Within DFT (r2SCAN), Mo5Si3 in I4/mcm (W5Si3-type structure, in shear on (010) along [001], other stresses relaxed) is found to have a separation of the molybdenum–silicon neighbours most extended by the load when sheared to 17.5% strain of 3.129 Å, a separation of the molybdenum–silicon neighbours most extended by the load when sheared to 21% strain of 3.241 Å, a separation of the molybdenum–silicon neighbours most extended by the load when sheared to 24.5% strain of 3.352 Å, a separation of the molybdenum–silicon neighbours most extended by the load when sheared to 28% strain of 3.460 Å and a separation of the molybdenum–silicon neighbours most extended by the load when sheared to 31.5% strain of 3.648 Å.